Calculations on a neutral v_Be center (12-fold site) in Be₁₂Nb (I4/mmm, tetragonal) (52-atom host supercell) with r2SCAN yield a mean outward shift of the defect site's first shell of neighbours of 0.007 Å and a largest shift of a host atom of 0.084 Å.